We ran ωB97M-V//r²SCAN+rVV10 on the reaction H2(g) + C2H5* → H* + C2H6(g) (exchange with a surface group; the molecule's H atom bonds to the surface group's C atom, and the rest of the molecule stays on the surface) at a surface Ga atom on GaN (10-10) surface, otherwise clean (with an H-terminated N neighbour, 1.32 nm² supercell) (remark: not checked against measurements) and found that its adsorption energy before reaction (negative if bound) is -0.18 eV, its reaction energy (from the separated reactants to the separated products) is 0.50 eV, its reaction energy (from the separated reactants to the adsorbed products, before desorption) is -0.01 eV and its desorption energy of the gaseous product is 0.51 eV. We ran r²SCAN on r²SCAN+rVV10 geometries on an O atom (in C4H10AlO4; bonded to C and O; accepting an H bond from O) of the adsorbed product of the step O-AlMe(OiPr)* + O3 → O-Al(OiPr)(OOOMe)* (earlier: AlMe2(OiPr) monomer binds at O-H and loses Me as CH4) on hydroxylated α-Al2O3(0001), with 15.3 bridging OH per nm² (coverage 0.73 per nm²) (remark: the product may have lower forms; less sure, as electrons probably drifted into a level that the hole pulls down) and found that its Bader charge of O (with the core hole, counting its charge) is -0.39 e and its adsorbate's gain of Bader electrons with the core hole (which overstates the charge transfer) is 0.11. When antipolar orthorhombic (Pbca) HfO2 co-doped with 6.25 cat.% Y and 6.25 cat.% Ta (coherent with the (001) plane of the polar phase at 0% biaxial strain, in its own most stable orientation, one SQS supercell (Hf28Y2Ta2O64)) is calculated with DFT (r2SCAN) (remark: not checked against measurements), the energy relative to the polar Pca21 film is -13.4 meV per formula unit. When gaseous NbCl4(OiPr) (name: tetrachloro(isopropoxo)niobium) is calculated with ωB97M-V//ωB97X-D3(BJ) (remark: the ion is at best metastable), the change in the cation's energy on relaxing from the neutral's geometry is -1.03 eV. When the gas-phase reaction between SiH(CH3)3 and atomic Br yielding SiH(CH2)(CH3)2 and HBr by abstraction is calculated with collision-limit rate theory on CCSD(T)//ωB97X-D3(BJ) (remark: this method's rates of abstraction were about tenfold off measurements; no saddle was found, and the real rate may be far lower; a second search found a slower path, over a saddle), the log10 of an upper bound on the rate constant in cm³ molecule⁻¹ s⁻¹ (100 °C, high-pressure limit) is -15.2, the log10 of an upper bound on the rate constant in cm³ molecule⁻¹ s⁻¹ (200 °C, high-pressure limit) is -13.5, the log10 of an upper bound on the rate constant in cm³ molecule⁻¹ s⁻¹ (300 °C, high-pressure limit) is -12.4 and the log10 of an upper bound on the rate constant in cm³ molecule⁻¹ s⁻¹ (400 °C, high-pressure limit) is -11.6. We ran LDA on r²SCAN+rVV10 geometries on a polar Pca2_1 Hf0.5Zr0.5O2(001) slab between the Ti faces of two TiN(111) electrodes shorted together (8 cation planes thick, ordered alloy, rock-salt TiN strained to fit the film, abrupt single-domain model, polarization counted from cubic fluorite, with 1/2 O added and 1/2 H added for each outermost cation at its top interface, polarized toward the top interface) (remark: not checked against measurements; the reference film became distorted at an interface) and found that its shift of the top interface's electron barrier from the stoichiometric interface's is 0.60 eV. When RuCl2(CO)2 + HI → RuHCl2I(CO)2 (gas phase, oxidative addition) is calculated with transition-state theory with Eckart tunneling on PW6B95-D3(BJ)//ωB97X-D3(BJ) (remark: the same calculation in ωB97M-V missed its lab check on rates; one step's saddle wasn't found in DFT; may be far slower at low pressure), the log10 of the rate constant in cm³ molecule⁻¹ s⁻¹ (100 °C, high-pressure limit) is -21.1, the log10 of the rate constant in cm³ molecule⁻¹ s⁻¹ (200 °C, high-pressure limit) is -19.4, the log10 of the rate constant in cm³ molecule⁻¹ s⁻¹ (300 °C, high-pressure limit) is -18.2 and the log10 of the rate constant in cm³ molecule⁻¹ s⁻¹ (400 °C, high-pressure limit) is -17.4. When interstitial H in amorphous In-Ge oxide (In:Ge = 5:1) (155-atom sample no. 5) is calculated with r²SCAN + transition-state theory (remark: a learned potential made the glass; the activation energy is too high, to judge by measurements on In-Ga-Zn oxides), the log10 of the defect's diffusivity in cm²/s (charge +1, at 100 °C) is -17.8, the log10 of the defect's diffusivity in cm²/s (charge +1, at 200 °C) is -14.5, the log10 of the defect's diffusivity in cm²/s (charge +1, at 300 °C) is -12.3 and the log10 of the defect's diffusivity in cm²/s (charge +1, at 400 °C) is -10.8. When the reaction SiH2I2* → SiHI2* + H* on Si-terminated TaSi2(10-12) precovered with 7.9 CH3O per nm² (1.53 nm² cell) is calculated with optB88-vdW//rev-vdW-DF2 (remark: the same calculation in rev-vdW-DF2 missed its lab check on clean surfaces' barriers; the layer has a lower arrangement that the search missed; the surface itself rearranges; counts from the reactant's rearranged layer; the top may be too high, as its layer is in a higher form than the reactant's; the search may have missed a lower arrangement of the layer; may include a further rebuilding of the surface; it binds differently on the clean surface; the clean surface's value is doubtful), the energy of the transition state less that on the clean surface, both relative to the gas is 1.94 eV. When the band of the symmetric Mo-N stretch of NH2 bonded to two Mo (2 modes per cell) at the reacting site after the step N2H4 → NH2* + NH2* (N2H4 dissociates at its N-N bond) on clean Mo(110) (1.1 nm² supercell) is calculated with r²SCAN+rVV10 (remark: the product may have lower forms), the mean length of the stretching bonds is 2.176 Å and the Cartesian force constant between the bond's two atoms (along the bond) is 7.1 eV/Å². We ran DFT (r2SCAN) on an extra Ca atom in amorphous Ta3N5 (charge +2, Fermi level at mid-gap, mean over cells' lowest sites) (remark: not checked against measurements; a learned potential made the glass) and found that its solution energy (against bulk Ca) is -5.03 eV and its solution energy (against a free Ca atom) is -7.14 eV. When the elementary step Hf(N(CH3)2)3(NH3)* → Hf(N(CH3)2)3* + NH3* on the Hf/N-terminated HfN(100) surface is calculated with harmonic transition-state theory on rev-vdW-DF2 (remark: this method missed its lab check on barriers; the barrier may be too low, as DFT didn't follow the whole path), the log10 of the forward rate constant in s⁻¹ (200 °C) is 3.1, the log10 of the forward rate constant in s⁻¹ (300 °C) is 4.8, the log10 of the forward rate constant in s⁻¹ (400 °C) is 6.0 and the log10 of the backward rate constant in s⁻¹ (300 °C, per site at unit coverages) is -1.3. We ran r²SCAN+rVV10 on 16-formula-unit rock-salt MgO supercell with 2 Ti_Mg and 4 Li_Mg (most stable ordering identified (C2/m), optimized at zero stress) (remark: not checked against measurements) and found that its mean bond length of Ti is 1.953 Å, its shortest bond of Ti is 1.865 Å, its effective coordination number of Ti is 5.4, its largest displacement of Ti from its ideal site is 0.16 Å, its mean bond length of Mg is 2.080 Å and its shortest bond of Mg is 2.010 Å. We ran LAK on r²SCAN geometries on F-43m BAs with [S_As] = 2.3×10²¹ cm⁻³ (6.25% of As sites) (periodic charge-neutral doping, pristine r2SCAN lattice constants, SOC not included) (remark: not checked against measurements) and found that its dopant scattering potential for electrons (rms matrix element times cell volume, between states 1.31 Å⁻¹ apart and 0.22 eV from the band edge) is 14 eV Å³. When C on Si's site with added H near the interface of nitrided SiO2 on 4H-SiC(11-20) (0.9 Å into the 4H-SiC from interface 1) is calculated with HISS (remark: one site in one model; shallow levels aren't counted; the passivant doesn't stay bonded at the defect), the stable charge with the Fermi level at the VBM of 4H-SiC is 1 e and the stable charge with the Fermi level at the CBM of 4H-SiC is -1 e. We ran HISS on substitutional Cl on the O site (ClO) in baddeleyite (O2Zr) (O site, CN = 3 (Zr), d_avg = 2.09 Å, M = 1 μB (q = 0), 0 μB (q = -1)) (remark: a lower electronic state was found; such values missed their lab check) and found that its relaxation energy (charge 0, from the geometry of charge -1) is 0.71 eV, its Huang Rhys factor (charge 0, from the geometry of charge -1) is 14, its effective phonon energy (charge 0, along the 0/-1 configuration coordinate) is 39 meV, its relaxation energy (charge -1, from the geometry of charge 0) is 0.56 eV, its Huang Rhys factor (charge -1, from the geometry of charge 0) is 11 and its effective phonon energy (charge -1, along the 0/-1 configuration coordinate) is 38 meV. When the cleavage by aqueous HF of the Zr–N bond in a ZrF3-NH2 cluster modeling the oxidized surface of zirconium nitride (with 3 extra explicit water molecules and 1 M etchant, route where the new group first attaches to the metal) is calculated with ωB97M-V/C-PCM//B3LYP-D4 (remark: this method missed its lab check; includes the metal's uptake of water; the metal may hold too few waters), the Gibbs energy of the reactant complex relative to the separated reactants (25 °C) is -166.2 kJ/mol, the Gibbs energy of the first transition state relative to the separated reactants (Zr-F forms and H transfer, 25 °C) is -120.2 kJ/mol, the Gibbs energy of the intermediate relative to the separated reactants (with the bond whole and a new group other than water on the metal, 25 °C) is -206.1 kJ/mol, the Gibbs energy of the second transition state relative to the separated reactants (Zr-N breaks, 25 °C) is -168.8 kJ/mol and the Gibbs energy of the product complex relative to the separated reactants (25 °C) is -219.1 kJ/mol. We ran r²SCAN+rVV10 on a C atom (in C3H8HfN; bonded to 2 H, N and C) of the adsorbed product of the step O-H* + (O)2Hf(NEtMe)2* → (O)3Hf(NEtMe)* + HNEtMe (earlier: Hf(NEtMe)4 binds at O-H and loses NEtMe as HNEtMe, then the grafted group loses NEtMe as HNEtMe to another O-H) on hydroxylated monoclinic HfO2(001) surface (7.6 bridging OH/nm²) (adsorbed at an areal density of 0.95/nm²) (remark: the product may have lower forms) and found that its bond length C-H is 1.10 Å, its bond length C-N is 1.45 Å, its bond length C-C is 1.52 Å and its height above the adsorbate-free surface's top heavy atom is 3.6 Å. We ran DFT (r2SCAN) on Mo diffusion via vacancies in TaN (tantalum nitride) [P-62m] (occupying the Ta lattice site, associated with a missing Ta atom) (remark: this method missed its lab check; may not be converged with the cell's size) and found that its activation energy of diffusion at a fixed vacancy concentration is 3.95 eV. When P on Si's site next to interstitial H in ZrSiO4 [I41/amd] (charge -2, atom: O with 2 Zr at 1.93 to 2.04 Å, 2.1 Å from the defect) is calculated with DFT (r2SCAN), the Bader charge of O (ground state) is -1.19 e and the change in the Bader charge of O (from the perfect crystal) is 0.29 e. We ran RPBE at r²SCAN's lattice on the vacancy-B pair (VO–BMg) in MgO (magnesium oxide) (q = +1, point group Cs) and found that its mean distance from B to 2 O neighbours (for the defect's B) is 1.436 Å. When Pt adatom at a close-packed Nb(110) step is calculated with transition-state theory on PBEsol (remark: the same calculation in r2SCAN+rVV10 missed its lab check on barriers), the rate per path of descending the step by a hop (25 °C) is 3.2e-07 s⁻¹, the rate per path of descending the step by a hop (100 °C) is 0.0017 s⁻¹, the rate per path of descending the step by a hop (250 °C) is 31 s⁻¹ and the rate per path of descending the step by a hop (400 °C) is 7000 s⁻¹. When Int-1 in the solution-phase oxidation of the In-As bond in the InAs model In(OH)2(H2O)-AsH2 by H2O2 in water (4 further explicit waters, etchant at 1 mol/L, multistep oxidation; at this point: with the bond whole and no new group other than water on the metal after the oxidant has split) is calculated with B3LYP-D4/C-PCM, the In-As distance (bond to the leaving group) is 2.629 Å. We ran DD-PBE0 on r²SCAN geometries on an Ti atom inserted into amorphous SiO2 (charge state q = 0, lowest-energy site per supercell, averaged over supercells) (remark: not checked against measurements; a learned potential made the glass; this method may prefer other sites) and found that its solution energy (against a free Ti atom) is -2.51 eV.